Simulation summary

r2SCAN meta-GGA predicts that rhombohedral GaAgTe2 (#160) has a crystal density of 5.747 g/cm^3 and an average nearest-neighbor distance of 2.645 angstrom. As measured, GaAgTe2 (chalcopyrite, I-42d) has a density of 6.05 g/cm³ (X-ray).
HISS gives monoclinic C8H12 (#15) (under 2 GPa pressure) a calculated band gap Eg of 7.95 eV.